Computed values

Formula; Theory; Remark; Reaction energy (electronic) [eV]; Free energy of reaction, ΔGr, at 200 °C and a partial pressure of 1 bar for each gas [eV]; Free energy of reaction, ΔGr, at 300 °C and a partial pressure of 1 bar for each gas [eV]; Free energy of reaction, ΔGr, at 400 °C and a partial pressure of 1 bar for each gas [eV]
reaction 2 RuCl4(g) + 7 [Al(CH3)2Cl]2(g) → Ru2Al3(s) + 11 Al(CH3)Cl2(g) + 17 CH3(g); optB88-vdW//rev-vdW-DF2; this method missed its lab check, putting depositions too far uphill; 25.01; 9.45; 6.63; 3.83